First-principles data

hydroxylated α-Al2O3(0001) with 15.3 bridging OH per nm², reaction O-H* + Sn(OMe)4 → O-Sn(OMe)3* + MeOH (first ligand exchange), 1.37 nm² cell
functional: HSE06-D3(BJ)//r2SCAN+rVV10
computed band gap of the thin slab before the reaction step (surface states included): 5.65 eV
slab HOMO energy vs. vacuum before reaction: -6.32 eV
lowest unoccupied eigenvalue of the slab prior to the step (E_vac = 0): -0.67 eV
computed thin-slab band gap with surface states for the activated complex: 5.36 eV
computed band gap of the thin slab after the reaction step (surface states included, any gas-phase product removed): 6.02 eV
post-reaction HOMO level of the slab relative to E_vac (any gaseous by-product removed): -6.94 eV

α-quartz SiO2(0001) with a surface F density of 9.7 nm⁻², etch step (*O)SiF3 + ClF3(g) → *OClF2 + SiF4(g) (ClF3 breaking the last Si-O back bond; once the site has reacted with 1 HF), 1.44 nm² cell
functional: HSE06-D3(BJ)//r2SCAN+rVV10
remark: one edge is a state of the slab's back; the saddle covers only a later part of the step
computed electronic band gap of the thin slab in the transition structure, with surface states included: 4.96 eV

Ge(100)-2×1 with the dangling bond of every dimer atom saturated by one H, etch step (*Ge)2GeI2 → the surface without it + GeI2(g) (GeI2 leaving; once the site has reacted with 1 HI), 1.28 nm² cell
functional: HSE06-D3(BJ)//r2SCAN+rVV10
remark: its k-points omit Γ, so the gap may be too wide; the saddle may be that of another motion
computed electronic band gap of the thin slab in the transition structure, with surface states included: 0.73 eV

β-Si3N4(0001) with 6.0 NH2 and 6.0 NH per nm², reaction N-H* + N-Ti(OiPr)3* → (N)2Ti(OiPr)2* + iPrOH (later ligand exchange; following N-H* + Ti(OiPr)4 → N-Ti(OiPr)3* + iPrOH; the grafted Ti is bonded to one NH of the surface), 1.50 nm² cell
functional: HSE06-D3(BJ)//r2SCAN+rVV10
computed band gap of the thin slab before the reaction step (surface states included): 3.80 eV
slab HOMO energy vs. vacuum before reaction: -4.94 eV
lowest unoccupied eigenvalue of the slab prior to the step (E_vac = 0): -1.14 eV
computed thin-slab band gap with surface states for the activated complex: 3.82 eV